Simulation summary

When a surface Ru atom (bonded to 9 Ru, and to C of the adsorbate; level with the adsorbate-free surface's top heavy atom; one of 3 alike) beside intact adsorbed aniline on pristine ruthenium (0001) substrate (coverage 0.99 per nm²) is calculated with PBEsol ΔSCF on r²SCAN+rVV10 geometries (remark: its lab check passed, but had no case like this), the core-level Ru 3d5/2 binding energy (from the Fermi level, calibrated to one measured line) is 279.77 eV and the core-level Ru 3d5/2 binding-energy shift (relative to the substrate's own line) is -0.23 eV.